First-principles data

Calculations on Al2InGaTe3Se [Immm, #71] with GGA-PBEsol (remark: doubtful: the cell and its end members may not have kept one structure) yield an E_mix (ref. In3GaTe3Se and Al3GaTe3Se, both Immm) of 16.88 meV/atom.